Computed values

Crystal; Space group; Method; Incompressibility [GPa]
CdHg4Zn3S8; P3m1, #156; Stillinger-Weber (force field); 81
ZnSnF6 (zinc hexafluorostannate); Fm-3m, #225; PET-MAD-S 1.6 (machine-learned potential); 89
PtIrNi2Si2; P3m1; DFT (PBEsol); 186
ZnSc2In; Pmmm; DFT (PBEsol); 79
LaRhH6; R-3m, #166; SG4; 72
CsSiS3; P-1, #2; HISS+SOC; 26
M'-lutetium orthotantalate; P2/c, #13; DFT (PBEsol); 148
TaIrSi; F-43m, #216; WC; 226
Sr2MgS3; P-3m1, #164; DFT (PBEsol); 59
Nb2Pd3Pt3; C222; DFT (PBEsol); 255
Mg2YAg; F-43m, #216; optPBE-vdW; 51
Li4Mg2Cd2BiSb3; Fmm2, #42; DFT (PBEsol); 39